{"formula": "Th3Ni3Sb4", "sg": "I-43d", "case": "(110)-oriented surface, nonmagnetic calculation", "xc": "r²SCAN+rVV10", "vacuum work function [eV]": 4.2}
{"formula": "UMgPd6", "sg": "P4/mmm", "xc": "DFT-r2SCAN", "average volume per atom [Å3/atom]": 16}
{"formula": "MgZn2S3", "sg": "Cmc21", "case": "(110)-oriented surface", "xc": "DFT-r2SCAN", "surface formation energy [J/m^2]": 0.5}
{"formula": "wurtz-stannite Li2CdGeO4", "xc": "DFT-r2SCAN", "mass density [g/cc]": 4.68, "ΔE vs. competing phases [meV per atom]": -18, "cohesive energy per atom [eV atom⁻¹]": 4.35}
{"formula": "WGa15Si8Te8", "sg": "C2", "xc": "r²SCAN+rVV10", "remark": "the magnetic order is undecided", "maximum local magnetic moment [μ_B]": 0.52, "volume magnetization μ_0M [T]": 0.01, "lowest energy among non-FM spin configurations, referenced to FM [meV per magnetic atom]": -1}
{"formula": "fluorite-type RaF2", "xc": "DFT-r2SCAN", "ΔE_f [eV atom⁻¹]": -4.1}
{"formula": "Ga16Al16SbAs31", "sg": "Fmm2", "xc": "r²SCANh", "average volume per atom [Å3/atom]": 23}
{"formula": "Bi12SnO20", "sg": "I23", "xc": "HSE06 with spin-orbit coupling where it matters, at 300 K", "conduction-band DOS effective mass from HSE06 [m_0]": 1.72}
{"formula": "chalcopyrite MgSnP2", "case": "(100)-oriented surface", "xc": "r²SCAN+rVV10", "surface formation energy [J/m^2]": 1.0}
{"formula": "pyrophanite (MnTiO3)", "sg": "R-3", "xc": "r²SCAN+U", "smallest principal value of the conduction-band effective mass tensor [m_0]": 3.58, "effective electron mass m_n* in the direction of largest mass [m_0]": 9.68, "energy of the next band above the CBM at the same k-point, relative to the CBM [eV]": 0.28, "minimum energy separation to the next conduction band for states near the CBM [eV]": 0.03, "absolute CBM offset between spin channels [eV]": 0.00, "effective hole mass m_h* along the direction of smallest mass [m_0]": 3.92}
{"formula": "MgSiSb2", "sg": "I-42d", "case": "(101)-oriented surface", "xc": "r²SCAN+rVV10", "surface formation energy [J/m^2]": 0.7}
{"formula": "HfRuSb", "sg": "F-43m", "xc": "DFT-r2SCAN", "compression modulus [GPa]": 154}
{"formula": "monoclinic ZrO2", "case": "copper replacing zirconium", "xc": "r²SCAN, against HSE06's band edges", "donor ionization energy [eV]": 4.25, "acceptor CTL w.r.t. VBM [eV]": 0.96, "ionization energy of the deepest defect level, measured from the nearer band edge [eV]": 1.89}
{"formula": "CaZrGeO5", "sg": "P-1", "xc": "DFT-r2SCAN", "mass density [g/cc]": 4.43, "ΔE vs. competing phases [meV per atom]": 13, "cohesive energy per atom [eV atom⁻¹]": 6.18}
{"formula": "HgZn2Se3", "sg": "Cc", "case": "Sb on Se's site", "xc": "the study of a defect (r²SCAN+rVV10, against HSE06's band edges)", "ΔH_f of the defect at E_F = E_VBM + E_g/2 in its most favorable growth limit [eV]": 1.65, "E_form (lowest-energy defect site, midgap E_F, growth conditions favouring the defect) [eV]": 1.65}
{"formula": "pyrite-type SiN2", "xc": "DFT-r2SCAN", "shear modulus μ [GPa]": 369, "Young's modulus [GPa]": 820}